DFT results

P42/mnm ZnF2(110) on R-3m RbErS2(0001), fit 3 by r²SCAN+rVV10 with HSE06 band edges (remark: 4f levels left out) → ΔE_v (film relative to the substrate) -5.54 eV, ΔE_c (film relative to the substrate) -2.54 eV
Pnma GeSe(100) on P-3m1 TiS2(0001) by r²SCAN+rVV10 with HSE06 band edges → ΔE_v (film relative to the substrate) 0.304 eV, ΔE_c (film relative to the substrate) 1.02 eV
ZrSe3 on GaS by HSE06 with r²SCAN's spin-orbit shift → calculated band gap E_g of the bottom layer 3.30 eV, calculated band gap E_g of the top layer 1.22 eV
AgTaF6(001) [P42/mcm] covered by CoSi(100) [P213] by r²SCAN+rVV10 with HSE06 band edges (remark: this method failed a lab check: a barrier's change between two metals on one substrate) → barrier height Φ_Bn 2.00 eV, barrier height Φ_Bp 3.19 eV
BaSiF6(11-20) [R-3m] on InSe(0001) [R3m] by r²SCAN+rVV10 with HSE06 band edges → ΔE_v (film relative to the substrate) -4.64 eV, ΔE_c (film relative to the substrate) 4.55 eV
I-42d MgSiAs2(001) on P63/mmc MoTe2(0001), fit 2 by r²SCAN+rVV10 with HSE06 band edges → ΔE_v (film relative to the substrate) -0.107 eV, ΔE_c (film relative to the substrate) 0.441 eV
vertical ZrNI/In2Se3-tet heterostructure of monolayers by HSE06 with r²SCAN's spin-orbit shift → calculated band gap E_g of the bottom layer 1.50 eV, calculated band gap E_g of the top layer 1.17 eV
La2O3(0001) [P-3m1] on PbSe(111) [Fm-3m] by r²SCAN+rVV10 with HSE06 band edges → ΔE_v (film relative to the substrate) -3.01 eV, ΔE_c (film relative to the substrate) 1.95 eV
a-Al2O3 with a Ti3Sn metal gate by r²SCAN with HSE06 band edges (remark: a learned potential made the glass; doubtful) → barrier height Φ_Bp 4.73 eV
F-43m ZnTe(111)A on P63/mmc MoS2(0001), fit 2 by r²SCAN+rVV10 → interfacial work of separation 0.320 J/m^2, shortest nearest-neighbor distance across the interface 3.14 Å, interface dipole 0.000942 eV
Cmcm SrSn(010) on Fm-3m Cu(100), fit 4 by r²SCAN+rVV10 → interfacial work of separation 1.43 J/m^2, shortest nearest-neighbor distance across the interface 2.74 Å, Φ(film) − Φ(substrate) -2.42 eV
K(110) [Im-3m]/K2S(111) [Fm-3m] by r²SCAN+rVV10 → shortest nearest-neighbor distance across the interface 3.38 Å, interface dipole 1.63 eV
WSe2(0001) [P63/mmc]/PdF4(110) [Fdd2] by r²SCAN+rVV10 → interfacial work of separation 0.554 J/m^2, shortest nearest-neighbor distance across the interface 2.72 Å, interface dipole -3.51 eV
GaPO4(0001) [P3121]/MgPdF6(0001) [R-3] by r²SCAN+rVV10 → interfacial work of separation 1.71 J/m^2, shortest nearest-neighbor distance across the interface 1.90 Å, interface dipole 1.27 eV
SrPd5(0001) [P6/mmm]/Gd2BiO2(001) [I4/mmm] by r²SCAN+rVV10 → interfacial work of separation 3.34 J/m^2, shortest nearest-neighbor distance across the interface 2.68 Å, Φ(film) − Φ(substrate) 1.10 eV
vertical PdS2/WSeTe heterostructure of monolayers by HSE06 with r²SCAN's spin-orbit shift → calculated band gap E_g of the bottom layer 1.49 eV, calculated band gap E_g of the top layer 2.21 eV
P63/mmc Ti2AlN(0001) on R-3m TlBiTe2(0001) by r²SCAN+rVV10 → shortest nearest-neighbor distance across the interface 2.71 Å, interface dipole 1.17 eV
Ir(001)/Sr-terminated SrHfO3(101) by r²SCAN+rVV10 → interface spacing 2.29 Å
Zr2GeTe in R3m by DFT-r2SCAN → crystallographic density D_x 7.01 g/cm³, formation energy with respect to competing phases 24 meV atom⁻¹, cohesion energy 5.35 eV atom⁻¹, electronic DOS g(E_F) 0.10 per eV per atom
SrSiO3(100) [C2/c]/Cu2ZnGeS4(110) [I-42m], fit 2 by r²SCAN+rVV10 → interfacial work of separation 0.754 J/m^2, shortest nearest-neighbor distance across the interface 1.91 Å, interface dipole -1.53 eV
Ga2Se3(010) [Cc] on Si(110) [Fd-3m], fit 2 by r²SCAN+rVV10 with HSE06 band edges → ΔE_v (film relative to the substrate) -1.04 eV, ΔE_c (film relative to the substrate) -0.0959 eV
Cmcm FeAl6(100) on F-43m ScNiBi(110) by r²SCAN+rVV10 with HSE06 band edges (remark: this method failed a lab check: a barrier's change between two metals on one substrate) → barrier height Φ_Bn 0.285 eV, barrier height Φ_Bp -0.0811 eV
Ba2NF(10-14) [R-3m] covered by Zr2InN(0001) [P63/mmc] by r²SCAN+rVV10 with HSE06 band edges (remark: this method failed a lab check: a barrier's change between two metals on one substrate) → barrier height Φ_Bn 0.155 eV, barrier height Φ_Bp 1.68 eV
osbornite (TiN), (100) slab by RPBE → E_ad of N using RPBE 1.32 eV